Calculated properties

Q: What does r²SCAN+rVV10 give for the reaction Ru(acac)2(CO)2 → Ru(acac)2(CO)* + CO (Ru(acac)2(CO)2 = bis(acetylacetonato)dicarbonylruthenium) on model SiOCH: methylated a-SiO₂, 2.8 Si-CH₃ nm⁻², 1.4 OH nm⁻² (slab cell with a surface area of 1.45 nm²) (remark: one patch of a glass that a learned potential made; the slab may have a lower form)?
A: The Ru–O separation at the saddle point for the bond that forms is 2.91 Å, the dTS(Ru–C) of the bond cleaved in the reaction is 2.84 Å and the lower limit of the transition-state imaginary frequency is 102 1/cm.

Task: estimate the PBE0-D3(BJ) result for the gas-phase reaction GeF4(NHMe2) → GeF4 + HNMe2.
Answer: initial-state Ge-N bond length for the ligand that is lost 2.104 Å, total Wiberg-Mayer bond index to the leaving ligand 0.42, relaxed force constant of the breaking bond 102 N/m, atoms-in-molecules (AIM) charge on the leaving ligand in the reactant 0.20 e and vertical electronic dissociation energy (unrelaxed fragments) 187 kJ mol⁻¹

Q: What does B2GP-PLYP-D3(BJ)//ωB97X-D3(BJ) give for the gas-phase dissociation 4-MeC6H4NH2 → C6H6N (SMILES Nc1cc[c]cc1) + CH3 (parent molecule: 4-methylaniline) (remark: not checked against measurements)?
A: The BDE(0 K) is 4.41 eV.

Q: What does r²SCAN on r²SCAN+rVV10 geometries give for the reaction Si-Si + H2O → Si-OH + H-Si of one molecule with one Si-Si bond in Si₄₀O₇₀ model of amorphous SiOₓ with x = 1.75 (at one 2.35 Å bond picked for a low product and as typical, with the attacked Si bonded to 3 O and 1 Si, and the leaving Si to 3 O and 1 Si at angles of 102°, 103° and 132° to the bond) (remark: barely checked against measurements; the glass is a bond-switching model; other bonds change too; probably about 0.2 eV too low, to judge by coupled cluster on molecules)?
A: The barrier height ΔE‡ relative to the infinitely separated molecule and glass is 1.97 eV and the ΔE‡ relative to the molecule's lowest minimum beside the bond is 2.39 eV.

Task: estimate the B2GP-PLYP-D3(BJ)//ωB97X-D3(BJ) result for the gas-phase dissociative electron attachment e⁻ + SiCpH2 → SiH2⁻ + Cp (remark: not checked against measurements).
Answer: thermochemical threshold at 0 K 1.10 eV

Task: estimate the r²SCAN+rVV10 result for one NH3 molecule in amorphous SiO₂ (OH/Si = 1/6, modeled as Si₃₆O₇₅H₆) (most stable site in a single supercell, center 2.4 Å from the nearest unperturbed host atom, shortest guest–host distance d(N–H) = 1.62 Å, static) (remark: the glass is a bond-switching model).
Answer: ω_harm of the guest (7th highest mode, fixed host) 490 1/cm, ω_harm of the guest (8th highest mode, fixed host) 470 1/cm, ω_harm of the guest (9th highest mode, fixed host) 250 1/cm, ω_harm of the guest (10th highest mode, fixed host) 190 1/cm, ω_harm of the guest (11th highest mode, fixed host) 160 1/cm and ω_harm of the guest (12th highest mode, fixed host) 130 1/cm

Q: What does HSE06 on r²SCAN geometries give for an O atom (bonded to 1 In, 1 Ga and 1 Zn; 3.25 Å from the defect) at interstitial H (charge -1; as a hydroxyl; nearest metals Ga at 2.6 Å, In at 2.7 Å, In at 2.7 Å, In at 2.9 Å and Zn at 3.0 Å) in low-density a-InGaZnO₄ model with ρ = 5.24 g·cm⁻³ (remark: such values missed their lab check; a learned potential made the glass; metals trap two of the electrons, and in HSE06 such forms are almost never as stable as charge +1; includes a lasting rearrangement of the glass)?
A: The C_Q(¹⁷O) is 5.28 MHz.

Task: estimate the optB88-vdW//rev-vdW-DF2 result for flake-C13 adsorbed on Rh(111) (flake-C13: three fused rings of six bare carbon atoms, around one that they share) (remark: the same calculation in rev-vdW-DF2 missed its lab check).
Answer: ΔE_form (ref. CH₄(g) and H₂(g)) 20.92 eV

Q: What does PBE0-D3(BJ)/SMD//B3LYP-D4 give for H₂SO₄-facilitated water attack on cluster-modeled SiO₂ (Si(OSiH₃)₂(OH)-OSiH₃) with Si-O bond rupture in an aqueous medium (associative route in 1 M pre-associated etchant with 3 extra explicit solvent waters) (remark: this method missed its lab check; the change with temperature is unreliable)?
A: The log10 k (Eyring, per bond, k in s⁻¹, 80 °C, 1 M preassociated etchant) is -0.3 and the log10 k (Eyring, per bond, k in s⁻¹, 160 °C, 1 M preassociated etchant) is 0.1.

Q: What does transition-state theory on optB88-vdW//r²SCAN+rVV10 give for the reaction Ru(EtCp)2 → C14H17Ru* + H* (by C-H scission; Ru(EtCp)2 = bis(ethylcyclopentadienyl)ruthenium) at a full inhibitor layer of trichloro(propyl)silane (bound by Si(nPr)Cl3 → SiC3H7Cl* + 2 Cl*; 1.3 per nm²), less one molecule per cell, on Ru(0001) (clean surface) (A = 1.57 nm², P = 10 Pa) (remark: not checked against measurements; assumes that the H is carried off; with estimated vibrations)?
A: The lg(r_net / s⁻¹) per site, competing pathways excluded, T = 150 °C is 4.2, the lg(r_net / s⁻¹) per site, competing pathways excluded, T = 250 °C is 4.1 and the lg(r_net / s⁻¹) per site, competing pathways excluded, T = 350 °C is 4.1.

Task: estimate the PBE0-D3(BJ)//ωB97X-D3(BJ) result for the dipolar dissociation (DD) channel e⁻ + TaCl₅(CO) → Cl⁻ + [TaCl₄(CO)]⁺ + e⁻ (gas phase) (remark: not checked against measurements).
Answer: thermochemical threshold at 0 K 7.23 eV

Q: What does DD-PBE0 give for substitutional F on the O site in amorphous In-Zn-O (In:Zn = 1:2) (O site, d(Zn–O) = 1.86, 1.90, 1.90 Å in the defect-free cell) (remark: a learned potential made the glass; not checked against measurements; one site in one model)?
A: The ΔE_rxn of O vacancy filling (½F₂ reference, charge 0 → +1, EF = EC, negative when favored) is -3.90 eV and the ΔE_rxn of O vacancy filling (½F₂ reference, charge +2 → +1, EF = EC, negative when favored) is -4.92 eV.

Task: estimate the rev-vdW-DF2 result for the growth of solid Ru₂Si₃ from vapor-phase reactants (2 RuH₂(PF₃)₄ + 6 SiH₂I₂ → Ru₂Si₃ + 3 SiI₄↑ + 8 PF₃↑ + 8 H₂↑) (remark: this method missed its lab check, putting depositions too far uphill).
Answer: electronic energy of reaction 0.67 eV, Gibbs reaction energy at 200 °C, all gases at 1 bar each -6.71 eV, Gibbs reaction energy at 300 °C, all gases at 1 bar each -8.09 eV and Gibbs reaction energy at 400 °C, all gases at 1 bar each -9.45 eV

Q: What does r²SCAN+rVV10 give for the reaction PCl3(g) → PCl2* + Cl* (dissociative adsorption) at two bonded surface atoms (bare Si and bare Si) on Si(110) with H termination away from the reaction site (lateral cell area of 1.25 nm²)?
A: The d_P-Si (new bond, final state) is 2.36 Å and the d_Cl-Si (new bond, final state) is 2.09 Å.

Task: estimate the DLPNO-CCSD(T)/CBS//B3LYP-D4 plus ωB97M-V/SMD solvation result for the HF-aided reaction of liquid water with Si(SiH₃)₃-F (a cluster model of silicon after a halogen etch) that breaks the Si-F bond (1 M etchant, 3 more waters treated explicitly, associative channel) (remark: this method missed its lab check; no saddle was found, so a constrained structure stands in for it).
Answer: Gibbs free energy of the first transition state (Si-O bond formation) relative to the separated reactants at 25 °C 56.5 kJ mol⁻¹

Task: estimate the PBEsol on r²SCAN geometries result for an extra Ag atom in amorphous SiO2 (charge +1, mean over cells) (remark: the same calculation in r2SCAN missed its lab check; a learned potential made the glass).
Answer: migration barrier over 10 Å from the lowest-energy site 0.50 eV

Q: What does ωB97X-D3(BJ) give for gaseous HfHCl3⁺ (doublet, cation of: trichlorohydridohafnium)?
A: The largest Cl–Hf–H bond angle is 108 °.

Task: estimate the PBEsol + Boltzmann transport with a constant mean free path result for BeAu₂ (I4/mmm, #139) (r2SCAN-relaxed structure) (remark: not checked against measurements).
Answer: transverse ordinary magnetoresistance Δρ/ρ0 (three-axis mean, B × mean free path = 100 T·nm) 1.3 %, transverse ordinary magnetoresistance Δρ/ρ0 (three-axis mean, B × mean free path = 1000 T·nm) 28 %, orbital magnetoresistance with field parallel to current (average of three axes, B times mean free path = 100 T nm) 0.46 % and orbital magnetoresistance with field parallel to current (average of three axes, B times mean free path = 1000 T nm) 8.0 %

Q: What does r²SCAN ΔSCF on r²SCAN+rVV10 geometries give for a Si atom (in SiH2; bonded to 2 H, and to N and 2 Ta of the surface) of reacted trisilylamine (split into SiH2 (on N and Ta), 3 × H (on Ta) and H4NSi2 (on N and Ta)) on bare cubic TaN(100), distorted (coverage 0.65 per nm²) (remark: its lab check passed, but had no case like this; the thin slab distorts; the surface is metastable, as it has a lower form; the slab is probably too thin, so it may be 0.4 eV off; other products may be lower)?
A: The Si 2p3/2 core-electron binding energy (CEBE) from EF on a scale anchored to one measured line is 100.32 eV.

Task: estimate the RPBE//rev-vdW-DF2 result for dissociation of adsorbed Mo(PF₂) into Mo* and PF₂* on Mo(110) (remark: this method puts whole depositions too far uphill).
Answer: reaction energy relative to isolated adsorbed species, without coadsorbate interactions -0.11 eV

Q: What does HSE06 hybrid DFT give for a phosphorus-site vacancy (V_P) in zinc-blende GaP (F-43m, #216) (charge +2, spin 1/2, about C3v symmetry, nucleus: P with 4 Ga at 2.31 to 2.39 Å, 2.31 Å from the atom with the most spin, mean of 3 alike) (remark: this charge is never the stable one; the isotropic part lacks core polarization)?
A: The isotropic component of the phosphorus-31 hyperfine tensor is 1.73 MHz and the dipolar ³¹P hyperfine coupling T (A∥ = A_iso + 2T) is 4.87 MHz.

Q: What does r²SCAN+rVV10 give for an isolated slab with 8 metal-atom layers built from bulk P21/c Hf₀.₅Zr₀.₅O₂ in the (-111) orientation (Hf and Zr on alternating planes, each surface covered with 4 H₂O per 44 Å² cell) (remark: not checked against measurements)?
A: The surface stress along the 6.73 Å cell edge (tensile positive) is 1.17 N/m, the surface stress ⊥ 6.73 Å cell edge (+ tensile, − compressive) is 1.70 N/m and the surface shear stress magnitude along the 6.73 Å cell vector is 0.09 N/m.

Task: estimate the vdW-DF2 result for BuSH adsorbed on bare RuAl(110) (coverage 1.00 per nm², reacted: split into C4H9S (on Ru) and H (on Ru), 1 S-H bond opened) (remark: the same calculation in r2SCAN+rVV10 missed its lab check; other products may be lower).
Answer: reaction energy for chemisorption from the gas, with reaction at the surface (negative = exothermic) -1.97 eV

Q: What does rev-vdW-DF2 give for the CH₃CH₂CH₃ adsorbate on the Al/Ir-terminated IrAl(110) facet?
A: The length of the C–C bond in the adsorbed state is 1.52 Å.